Relaxed structures from a DFT study of Zn on Si's site near the interface of pseudomorphic Si0.75Ge0.25 on Si(001)

They can include metastable forms and reference structures, such as a clean host or a free molecule. Learned potentials proposed many of the starting structures, and made any amorphous part.

A periodic cell (Ge30Si209Zn, net moment 2 μB), relaxed in HSE06:
240
Lattice="12.174 0 0 0 12.174 0 0 0 32.9198" pbc="T T T"
Si 7.917 0.598 0.682
Si 11.567 1.854 0.687
Si 3.041 3.03 0.707
Si 6.681 4.287 0.686
Ge 10.346 5.473 0.71
Si 1.833 6.682 0.705
Si 5.471 7.925 0.703
Ge 9.123 9.133 0.709
Ge 0.633 10.306 0.686
Si 4.273 11.563 0.71
Ge 0.017 0.024 2.081
Si 3.666 1.213 2.074
Ge 7.314 2.442 2.078
Si 10.974 3.631 2.101
Si 2.41 4.848 2.056
Si 6.109 6.109 2.05
Si 9.754 7.307 2.115
Si 1.235 8.476 2.104
Si 4.859 9.736 2.082
Si 8.473 10.978 2.082
Ge 4.253 5.493 3.435
Si 7.915 6.708 3.432
Si 1.872 0.605 3.459
Si 5.474 1.793 3.457
Si 9.17 3.027 3.471
Si 0.608 4.272 3.454
Si 11.585 7.888 3.469
Si 3.044 9.131 3.461
Si 6.672 10.35 3.454
Ge 10.31 11.566 3.49
Ge 8.538 4.875 4.848
Si 0.011 6.074 4.85
Si 3.615 7.316 4.837
Si 7.298 8.514 4.782
Si 10.977 9.704 4.818
Si 2.472 10.97 4.816
Si 6.095 12.173 4.833
Si 9.728 1.243 4.887
Ge 1.22 2.429 4.86
Ge 4.875 3.621 4.875
Si 7.896 0.639 6.213
Si 10.391 5.459 6.245
Si 1.827 6.677 6.22
Ge 5.485 7.879 6.201
Ge 9.139 9.078 6.194
Ge 0.623 10.359 6.212
Si 4.267 11.611 6.191
Si 11.547 1.816 6.26
Si 3.036 3.043 6.282
Si 6.715 4.246 6.261
Si 0.003 0.016 7.635
Si 3.663 1.215 7.613
Si 7.313 2.431 7.615
Si 10.975 3.641 7.622
Si 2.436 4.872 7.618
Si 6.087 6.046 7.621
Si 9.726 7.244 7.607
Si 1.213 8.493 7.576
Ge 4.888 9.784 7.594
Ge 8.551 10.977 7.606
Si 1.838 0.61 8.975
Si 5.485 1.843 8.971
Si 9.15 3.015 8.976
Si 0.622 4.26 8.996
Si 4.268 5.437 8.983
Si 7.913 6.643 8.968
Ge 11.555 7.915 8.994
Ge 3.01 9.139 8.995
Si 6.72 10.36 8.99
Si 10.386 11.569 9.027
Si 1.254 2.431 10.334
Si 8.517 4.826 10.322
Ge 6.121 0.021 10.381
Si 9.739 1.208 10.369
Si 4.88 3.633 10.366
Si 0.028 6.074 10.372
Ge 3.669 7.264 10.401
Ge 7.324 8.507 10.36
Si 10.96 9.755 10.417
Si 2.382 10.978 10.377
Ge 11.604 1.793 11.749
Si 3.049 3.028 11.727
Si 6.723 4.245 11.71
Ge 10.327 5.508 11.736
Si 7.958 0.626 11.792
Si 1.814 6.669 11.784
Si 5.517 7.862 11.783
Si 9.137 9.156 11.781
Si 0.616 10.329 11.778
Ge 4.226 11.56 11.774
Si 3.612 1.235 13.148
Si 7.331 2.461 13.12
Si 2.434 4.826 13.077
Si 6.113 6.024 13.084
Si 9.69 7.333 13.146
Si 1.253 8.511 13.137
Ge 10.97 3.661 13.18
Ge 4.878 9.682 13.197
Si 8.53 10.967 13.158
Si 0.016 12.126 13.168
Si 1.831 0.571 14.525
Ge 5.473 1.853 14.524
Si 9.094 3.079 14.545
Si 0.683 4.269 14.529
Zn 4.271 5.535 14.528
Si 7.876 6.693 14.515
Ge 11.553 7.943 14.515
Si 10.353 11.554 14.522
Si 3.025 9.074 14.587
Si 6.728 10.357 14.555
Ge 9.717 1.223 15.914
Ge 1.235 2.419 15.925
Si 8.504 4.896 15.908
Ge 0.032 6.079 15.941
Si 7.292 8.514 15.907
Si 10.94 9.77 15.93
Si 2.429 10.935 15.906
Si 6.08 12.155 15.928
Si 4.875 3.646 15.993
Si 3.639 7.284 15.995
Si 7.873 0.604 17.308
Si 11.555 1.835 17.321
Si 3.063 3.056 17.333
Si 6.702 4.288 17.301
Si 10.323 5.472 17.294
Si 5.468 7.945 17.298
Si 9.115 9.129 17.277
Si 0.6 10.361 17.285
Si 4.245 11.562 17.277
Si 1.842 6.734 17.36
Si 9.733 7.311 18.648
Si 12.169 0.003 18.66
Si 3.654 1.207 18.666
Si 7.299 2.444 18.662
Si 10.944 3.661 18.666
Si 2.433 4.882 18.683
Si 6.082 6.113 18.657
Si 1.193 8.551 18.683
Si 4.87 9.759 18.667
Si 8.507 10.95 18.654
Si 1.819 0.611 20.021
Si 5.475 1.835 20.021
Si 9.124 3.046 20.026
Si 0.599 4.27 20.025
Si 4.264 5.49 20.027
Si 7.91 6.708 20.017
Si 11.545 7.927 20.027
Si 3.038 9.148 20.021
Si 6.689 10.363 20.029
Si 10.337 11.566 20.012
Si 6.089 0.014 21.387
Si 9.735 1.217 21.379
Si 1.211 2.44 21.378
Si 4.868 3.661 21.382
Si 8.516 4.879 21.377
Si 12.166 6.098 21.38
Si 3.647 7.318 21.379
Si 7.298 8.531 21.381
Si 10.939 9.749 21.386
Si 2.432 10.965 21.386
Si 7.913 0.616 22.745
Si 11.561 1.828 22.737
Si 3.038 3.052 22.735
Si 6.694 4.267 22.739
Si 10.342 5.484 22.738
Si 1.821 6.705 22.736
Si 5.473 7.921 22.738
Si 9.119 9.14 22.746
Si 0.6 10.354 22.738
Si 4.258 11.577 22.74
Si 12.169 0.005 24.099
Si 3.648 1.228 24.097
Si 7.305 2.442 24.1
Si 10.953 3.657 24.096
Si 2.43 4.878 24.094
Si 6.083 6.094 24.096
Si 9.734 7.309 24.098
Si 1.211 8.529 24.097
Si 4.867 9.748 24.096
Si 8.516 10.964 24.106
Si 1.823 0.616 25.455
Si 5.476 1.832 25.454
Si 9.13 3.047 25.458
Si 0.606 4.267 25.454
Si 4.257 5.483 25.452
Si 7.91 6.698 25.456
Si 11.561 7.917 25.456
Si 3.04 9.138 25.452
Si 6.69 10.353 25.46
Si 10.345 11.571 25.46
Si 6.081 0.005 26.815
Si 9.738 1.223 26.82
Si 1.216 2.442 26.815
Si 4.867 3.657 26.811
Si 8.518 4.871 26.816
Si 12.17 6.091 26.815
Si 3.649 7.31 26.808
Si 7.304 8.525 26.814
Si 10.955 9.743 26.816
Si 2.433 10.964 26.812
Si 7.908 0.611 28.173
Si 11.566 1.833 28.177
Si 3.045 3.049 28.172
Si 6.691 4.26 28.173
Si 10.344 5.477 28.173
Si 1.826 6.701 28.169
Si 5.477 7.912 28.166
Si 9.129 9.134 28.174
Si 0.61 10.352 28.171
Si 4.257 11.57 28.175
Si 0.006 0.004 29.529
Si 3.652 1.224 29.535
Si 7.298 2.434 29.535
Si 10.956 3.656 29.54
Si 2.437 4.876 29.528
Si 6.078 6.086 29.528
Si 9.733 7.303 29.527
Si 1.222 8.527 29.529
Si 4.872 9.737 29.522
Si 8.521 10.962 29.533
Si 1.829 0.611 30.893
Si 5.474 1.828 30.901
Si 9.124 3.04 30.891
Si 0.618 4.266 30.89
Si 4.256 5.481 30.897
Si 7.902 6.697 30.882
Si 11.565 7.908 30.875
Si 3.055 9.125 30.887
Si 6.691 10.349 30.886
Si 10.353 11.574 30.884
Si 8.495 4.866 32.234
Si 0.022 6.099 32.242
Si 7.275 8.515 32.239
Si 10.955 9.735 32.216
Si 2.477 10.961 32.236
Si 9.744 1.219 32.256
Si 1.222 2.439 32.252
Si 4.857 3.654 32.261
Si 3.651 7.304 32.264
Si 6.088 12.171 32.255

A periodic cell (Ge60Si419Zn), relaxed in HSE06:
480
Lattice="12.174 12.174 0 -12.174 12.174 0 0 0 32.9198" pbc="T T T"
Si -0.612 1.855 0.689
Ge -1.832 5.474 0.712
Si 1.829 6.683 0.705
Si -6.707 7.926 0.702
Si 5.469 7.926 0.703
Ge -3.055 9.134 0.709
Ge 9.121 9.135 0.71
Ge 0.631 10.307 0.685
Si -7.907 11.565 0.71
Si 4.272 11.565 0.71
Si -4.261 12.773 0.681
Si 7.914 12.773 0.683
Si -0.61 14.029 0.687
Si -9.138 15.205 0.708
Si 3.038 15.205 0.707
Si -5.495 16.462 0.685
Si 6.678 16.462 0.685
Ge -1.83 17.648 0.711
Si 1.829 18.857 0.705
Ge 0.629 22.481 0.687
Si -6.07 6.11 2.05
Si 6.106 6.11 2.05
Ge 0.012 0.025 2.084
Si -1.207 3.631 2.103
Si 2.404 4.849 2.057
Si -2.425 7.309 2.117
Si 1.231 8.478 2.104
Si -7.322 9.738 2.08
Si 4.857 9.739 2.083
Si -3.706 10.979 2.081
Si 8.47 10.979 2.084
Ge 0.014 12.199 2.081
Si -8.516 13.388 2.076
Si 3.663 13.389 2.074
Ge -4.864 14.617 2.078
Ge 7.31 14.618 2.078
Si -1.203 15.806 2.102
Si 2.406 17.023 2.057
Si -2.422 19.483 2.117
Si 1.23 20.651 2.105
Ge 4.248 5.496 3.434
Si -4.266 6.71 3.433
Ge 4.248 17.67 3.437
Si -4.262 18.884 3.433
Si -3.012 3.028 3.476
Si 0.601 4.274 3.457
Si -0.594 7.893 3.472
Si 3.04 9.136 3.461
Si -5.51 10.353 3.451
Si 6.669 10.354 3.458
Ge -1.869 11.568 3.489
Ge 10.304 11.568 3.495
Si -10.311 12.783 3.464
Si 1.868 12.784 3.459
Si -6.706 13.968 3.456
Si 5.47 13.97 3.459
Si -3.009 15.202 3.473
Si 0.604 16.449 3.458
Si -0.592 20.066 3.474
Si 3.038 21.308 3.463
Si 3.609 7.32 4.835
Si -4.888 8.518 4.779
Si 7.295 8.517 4.784
Si -1.203 9.71 4.821
Si -9.709 10.972 4.819
Si 2.468 10.976 4.816
Si -6.088 12.174 4.832
Si 6.089 12.177 4.836
Ge -3.64 17.052 4.849
Si 3.608 19.492 4.84
Si -1.201 21.881 4.825
Ge 1.207 2.433 4.867
Ge -3.644 4.878 4.851
Si 0.002 6.077 4.852
Si -2.452 13.417 4.889
Si 9.717 13.416 4.894
Ge 1.216 14.606 4.863
Ge -7.306 15.798 4.872
Ge 4.869 15.799 4.877
Si 0.006 18.251 4.855
Si -1.793 5.464 6.249
Si 1.82 6.683 6.218
Ge -6.696 7.882 6.205
Ge 5.479 7.884 6.2
Ge -3.049 9.083 6.189
Ge 0.619 10.372 6.213
Si -7.914 11.612 6.193
Si 4.26 11.621 6.195
Si -4.288 12.811 6.213
Si 7.884 12.814 6.226
Si 1.821 18.855 6.228
Ge -3.04 21.252 6.202
Ge 0.618 22.539 6.222
Si -0.644 1.823 6.272
Si 3.028 3.047 6.282
Si -0.633 13.994 6.262
Si 3.03 15.223 6.288
Si -5.466 16.423 6.258
Si 6.707 16.424 6.267
Si -1.789 17.636 6.251
Si -0.005 0.024 7.644
Si -1.219 3.65 7.636
Si 2.427 4.878 7.615
Si -2.469 7.252 7.601
Si 1.204 8.502 7.569
Ge -7.295 9.786 7.598
Ge 4.881 9.79 7.591
Ge -3.636 10.976 7.609
Ge 8.54 10.973 7.618
Si 0.002 12.201 7.641
Si -8.52 13.392 7.611
Si 3.657 13.398 7.621
Si -4.867 14.608 7.608
Si 7.303 14.611 7.626
Si -1.202 15.818 7.626
Si 2.429 17.051 7.626
Si -6.095 18.223 7.617
Si 6.078 18.224 7.627
Si -2.452 19.419 7.617
Si 1.207 20.672 7.586
Si 0.612 4.269 8.994
Si 4.26 5.442 8.98
Si -4.272 6.647 8.976
Ge -0.64 7.932 8.975
Ge 3 9.151 8.988
Si -5.465 10.355 9.002
Si 6.705 10.352 9.005
Si -1.797 11.575 9.021
Si 10.375 11.574 9.035
Si -10.342 12.802 8.984
Si 1.835 12.804 8.991
Si -6.695 14.019 8.964
Si 5.476 14.024 8.987
Si -3.032 15.188 8.971
Si 9.127 15.203 9.001
Si 0.615 16.438 9.004
Si 4.261 17.616 8.994
Si -4.274 18.815 8.971
Ge -0.623 20.087 9.009
Ge 3.003 21.321 9.007
Si 1.26 2.456 10.347
Si -0.006 6.093 10.341
Si -3.66 16.998 10.316
Si -3.69 4.842 10.356
Ge 3.649 7.273 10.389
Ge -4.861 8.503 10.378
Ge 7.303 8.49 10.378
Si -1.224 9.765 10.409
Si -9.801 10.993 10.38
Si 2.375 10.986 10.376
Ge -6.058 12.201 10.377
Ge 6.115 12.195 10.387
Si -2.44 13.382 10.364
Si 9.736 13.39 10.376
Si 1.256 14.626 10.361
Si -7.303 15.807 10.357
Si 4.867 15.816 10.386
Si 0.026 18.247 10.389
Ge 3.658 19.442 10.412
Si -1.23 21.93 10.421
Si 3.05 3.077 11.749
Ge -1.852 5.514 11.736
Si 1.76 6.705 11.742
Ge -0.584 13.971 11.746
Si -5.451 16.39 11.701
Ge -1.861 17.676 11.737
Ge -0.568 1.805 11.752
Si 5.478 7.834 11.81
Si -6.677 7.877 11.802
Si 9.12 9.15 11.791
Si -3.036 9.159 11.78
Si 0.603 10.347 11.771
Ge -7.958 11.599 11.773
Ge 4.22 11.556 11.777
Si -4.217 12.794 11.787
Si 7.956 12.8 11.795
Si 3.047 15.223 11.764
Si 6.688 16.431 11.758
Si 1.807 18.844 11.8
Si 0.602 22.517 11.776
Si 2.457 4.937 13.048
Si -2.478 7.34 13.144
Si 1.235 8.534 13.126
Si -4.847 14.614 13.125
Si 7.336 14.632 13.129
Si -6.068 18.15 13.079
Si -2.51 19.493 13.147
Si 1.229 20.696 13.127
Ge -1.181 3.68 13.182
Ge -7.301 9.721 13.187
Ge 4.864 9.678 13.205
Si -3.644 10.966 13.155
Si 8.523 10.966 13.163
Si 0.01 12.137 13.166
Si -8.555 13.447 13.159
Si 3.615 13.407 13.152
Ge -1.219 15.831 13.181
Si 2.449 17.035 13.154
Si 6.095 18.237 13.163
Si 0.015 24.312 13.171
Si -3.062 3.083 14.543
Si 0.719 4.301 14.52
Si -4.268 6.701 14.531
Ge -0.621 7.95 14.515
Si -1.821 11.556 14.522
Si 10.353 11.556 14.52
Si -10.338 12.76 14.521
Si 1.825 12.755 14.526
Ge 5.485 14.002 14.531
Si -3.085 15.243 14.543
Si 0.647 16.435 14.528
Si 4.263 17.652 14.532
Si -4.324 18.836 14.535
Ge -0.639 20.114 14.515
Zn 4.244 5.487 14.578
Si 2.998 9.094 14.586
Si 6.723 10.344 14.556
Si -5.44 10.354 14.557
Ge -6.686 14.021 14.55
Si 3.01 21.282 14.558
Ge 1.27 2.446 15.916
Si -3.658 4.891 15.912
Ge 0.032 6.085 15.94
Si -4.858 8.52 15.908
Si 7.278 8.499 15.905
Si -1.23 9.775 15.931
Si -9.744 10.95 15.903
Si 2.421 10.95 15.906
Si -6.082 12.148 15.927
Si 6.086 12.144 15.927
Ge -2.456 13.393 15.917
Ge 9.73 13.401 15.913
Ge 1.228 14.597 15.926
Si 4.874 15.855 15.924
Si -3.666 17.049 15.923
Ge 0.018 18.248 15.935
Si 3.657 19.471 15.908
Si -1.241 21.944 15.928
Si 3.586 7.29 15.959
Si -7.218 15.875 15.964
Si -0.595 1.845 17.306
Si -1.844 5.469 17.297
Si -6.691 7.922 17.268
Si 5.445 7.906 17.274
Si -3.045 9.13 17.285
Si 9.109 9.118 17.273
Si 0.602 10.365 17.288
Si 4.25 11.548 17.276
Si -7.922 11.564 17.274
Si -4.293 12.765 17.316
Si 7.883 12.769 17.304
Si -0.619 14.005 17.323
Si 3.079 15.226 17.305
Si -9.055 15.252 17.303
Si -5.438 16.415 17.342
Si 6.699 16.45 17.281
Si -1.849 17.639 17.3
Si 1.866 18.878 17.312
Si 0.603 22.534 17.275
Si 1.832 6.743 17.371
Si 0.005 0.007 18.649
Si -6.087 6.099 18.642
Si 6.087 6.094 18.648
Si -2.434 7.307 18.649
Si -7.307 9.742 18.639
Si 4.866 9.732 18.65
Si 8.51 10.943 18.649
Si -8.507 13.397 18.649
Si 3.663 13.383 18.645
Si 7.299 14.615 18.644
Si -2.44 19.479 18.645
Si 1.221 20.71 18.644
Si -1.219 3.658 18.662
Si 2.448 4.879 18.668
Si 1.189 8.557 18.69
Si -3.657 10.945 18.66
Si -0.004 12.177 18.663
Si -4.843 14.594 18.691
Si -1.226 15.829 18.67
Si 2.447 17.044 18.664
Si 0.613 4.267 20.016
Si 4.271 5.484 20.025
Si -4.263 6.702 20.008
Si -0.628 7.925 20.033
Si -9.13 9.139 20.009
Si 3.041 9.142 20.021
Si -5.486 10.344 20.014
Si 6.688 10.347 20.016
Si -1.83 11.562 20.02
Si 10.345 11.562 20
Si -10.341 12.789 20.008
Si 1.832 12.787 20.011
Si -6.69 13.997 20.024
Si 5.481 14 20.012
Si -3.029 15.205 20.046
Si 9.125 15.216 20.012
Si 0.612 16.44 20.014
Si 4.271 17.658 20.016
Si -4.265 18.876 20.013
Si -0.607 20.088 20
Si 1.218 2.437 21.37
Si -3.654 4.872 21.367
Si 0 6.092 21.375
Si 3.651 7.311 21.377
Si -4.874 8.522 21.375
Si 7.302 8.524 21.376
Si -1.232 9.744 21.391
Si -9.736 10.963 21.371
Si 2.438 10.966 21.38
Si -6.084 12.17 21.379
Si 6.09 12.177 21.374
Si -2.425 13.381 21.394
Si 9.737 13.387 21.366
Si 1.22 14.611 21.372
Si -7.301 15.827 21.379
Si 4.873 15.828 21.372
Si -3.655 17.048 21.375
Si 0 18.267 21.369
Si 3.651 19.485 21.37
Si -1.217 21.914 21.364
Si -0.611 1.825 22.727
Si 3.042 3.047 22.732
Si -1.828 5.479 22.729
Si 1.826 6.701 22.735
Si -6.699 7.915 22.734
Si 5.477 7.917 22.736
Si -3.055 9.135 22.745
Si 9.132 9.133 22.73
Si 0.608 10.352 22.736
Si -7.913 11.568 22.736
Si 4.264 11.572 22.736
Si -4.26 12.778 22.741
Si 7.916 12.782 22.733
Si -0.599 13.997 22.742
Si 3.045 15.222 22.731
Si -5.477 16.435 22.738
Si 6.698 16.436 22.732
Si -1.825 17.655 22.73
Si 1.826 18.874 22.73
Si 0.608 22.524 22.726
Si -0.002 0.001 24.088
Si -1.219 3.652 24.088
Si 2.433 4.872 24.091
Si -6.088 6.087 24.091
Si 6.086 6.089 24.093
Si -2.437 7.303 24.093
Si 1.216 8.526 24.094
Si -7.306 9.741 24.093
Si 4.871 9.744 24.093
Si -3.657 10.958 24.106
Si 8.524 10.957 24.093
Si 0.004 12.174 24.102
Si -8.523 13.395 24.091
Si 3.653 13.398 24.093
Si -4.869 14.608 24.095
Si 7.307 14.609 24.091
Si -1.216 15.828 24.091
Si 2.434 17.047 24.089
Si -2.434 19.48 24.09
Si 1.216 20.7 24.089
Si 0.606 4.264 25.449
Si -9.133 9.134 25.449
Si -10.35 12.786 25.449
Si 5.48 14.002 25.45
Si 4.26 17.653 25.449
Si -3.043 3.043 25.451
Si 4.259 5.479 25.45
Si -4.262 6.694 25.452
Si -0.611 7.915 25.452
Si 3.044 9.135 25.451
Si -5.484 10.348 25.459
Si 6.696 10.348 25.452
Si -1.826 11.567 25.458
Si 10.349 11.568 25.453
Si 1.83 12.786 25.456
Si -6.697 14.001 25.451
Si -3.042 15.216 25.452
Si 0.609 16.438 25.451
Si -4.259 18.869 25.45
Si -0.609 20.089 25.451
Si 1.216 2.439 26.81
Si -3.655 4.866 26.811
Si -0.003 6.088 26.811
Si 3.651 7.306 26.806
Si -4.869 8.52 26.811
Si 7.307 8.521 26.809
Si -1.217 9.74 26.814
Si -9.74 10.961 26.808
Si 2.438 10.96 26.812
Si -6.093 12.176 26.814
Si 6.086 12.175 26.81
Si -2.435 13.394 26.817
Si 9.739 13.393 26.814
Si 1.218 14.614 26.812
Si -7.306 15.827 26.808
Si 4.869 15.827 26.808
Si -3.654 17.041 26.81
Si -0.001 18.263 26.811
Si 3.65 19.48 26.805
Si -1.217 21.915 26.811
Si -0.608 1.831 28.173
Si 3.044 3.046 28.169
Si -1.83 5.475 28.169
Si 1.826 6.699 28.167
Si -6.697 7.91 28.164
Si 5.479 7.91 28.163
Si -3.045 9.133 28.172
Si 9.131 9.133 28.17
Si 0.612 10.35 28.169
Si -7.918 11.568 28.173
Si 4.261 11.567 28.173
Si -4.266 12.784 28.171
Si 7.91 12.783 28.17
Si -0.606 14.005 28.174
Si 3.046 15.22 28.169
Si -5.482 16.432 28.17
Si 6.692 16.432 28.171
Si -1.829 17.649 28.169
Si 1.827 18.873 28.167
Si 0.61 22.524 28.168
Si 0.004 0.003 29.526
Si -1.219 3.654 29.537
Si 2.436 4.874 29.526
Si 6.078 6.084 29.526
Si -2.441 7.301 29.525
Si 1.221 8.525 29.528
Si -7.303 9.736 29.52
Si 4.874 9.734 29.521
Si -3.654 10.96 29.531
Si 8.521 10.96 29.53
Si 0.006 12.176 29.527
Si -8.524 13.397 29.533
Si 3.653 13.396 29.532
Si -4.877 14.606 29.532
Si 7.298 14.606 29.532
Si -1.218 15.828 29.537
Si 2.437 17.048 29.526
Si 6.077 18.258 29.526
Si -2.44 19.475 29.524
Si 1.221 20.7 29.527
Si 0.615 4.265 30.889
Si 4.255 5.48 30.896
Si -4.273 6.696 30.881
Si -0.611 7.907 30.875
Si -9.121 9.125 30.886
Si 3.055 9.125 30.886
Si -5.485 10.35 30.886
Si 6.692 10.349 30.886
Si -1.823 11.574 30.883
Si 10.351 11.574 30.883
Si -10.348 12.785 30.892
Si 1.829 12.784 30.892
Si -6.702 14.002 30.9
Si 5.474 14.001 30.9
Si -3.05 15.213 30.89
Si 9.123 15.213 30.89
Si 0.617 16.439 30.889
Si 4.255 17.654 30.896
Si -4.272 18.87 30.881
Si -0.61 20.082 30.874
Si -3.681 4.866 32.234
Si 0.019 6.098 32.242
Si -4.902 8.515 32.238
Si 7.274 8.514 32.238
Si -1.221 9.735 32.215
Si -9.701 10.961 32.235
Si 2.476 10.96 32.236
Si -3.68 17.04 32.234
Si 0.02 18.272 32.242
Si -1.221 21.909 32.215
Si 1.218 2.438 32.252
Si 3.65 7.304 32.264
Si -6.09 12.171 32.254
Si 6.087 12.17 32.254
Si -2.432 13.393 32.255
Si 9.742 13.392 32.256
Si 1.221 14.612 32.251
Si -7.319 15.828 32.261
Si 4.856 15.828 32.26
Si 3.648 19.478 32.263
